First-principles data

Q: What does r2SCAN give for Th2Ni4ZnSi3 (P-4m2)?
A: The states at Fermi level with spin-orbit coupling is 0.62 per eV per atom.

Task: estimate the r2SCAN result for Pd3Ag4Au (Immm, no. 71).
Answer: states at Fermi level with spin-orbit coupling 0.30 per eV per atom

Q: What does r2SCAN give for ScPtSi (Pnma, no. 62)?
A: The states at Fermi level with spin-orbit coupling is 0.36 per eV per atom and the cohesive energy with spin-orbit coupling is 5.87 eV/atom.

Task: estimate the r2SCAN result for Zr3Fe4Sn4 (Pnma).
Answer: states at Fermi level with spin-orbit coupling 0.47 per eV per atom

Task: estimate the r2SCAN result for SrAuZn2Al (I4mm, no. 107).
Answer: states at Fermi level with spin-orbit coupling 0.47 per eV per atom

Task: estimate the r2SCAN result for LaIr5P2 (Immm).
Answer: states at Fermi level with spin-orbit coupling 0.42 per eV per atom and cohesive energy with spin-orbit coupling 6.03 eV/atom

Task: estimate the r2SCAN result for Pt4AuSe8 (F-43m, no. 216).
Answer: states at Fermi level with spin-orbit coupling 0.42 per eV per atom

Task: estimate the r2SCAN result for Ti2Rh3Ir3 (Pm, no. 6).
Answer: states at Fermi level with spin-orbit coupling 0.72 per eV per atom and cohesive energy with spin-orbit coupling 6.22 eV/atom

Task: estimate the r2SCAN result for Au10ZnIn6 (C2/m).
Answer: states at Fermi level with spin-orbit coupling 0.29 per eV per atom

Q: What does r2SCAN+rVV10 give for Nb3SbTe3 (P63/m, no. 176)?
A: The states at Fermi level with spin-orbit coupling is 0.32 per eV per atom.

Task: estimate the r2SCAN result for Y3Ir2Ga2 (Pbcm, no. 57).
Answer: states at Fermi level with spin-orbit coupling 0.54 per eV per atom

Q: What does r2SCAN give for Mg3GaSn2 (Cmmm, no. 65)?
A: The states at Fermi level with spin-orbit coupling is 0.34 per eV per atom.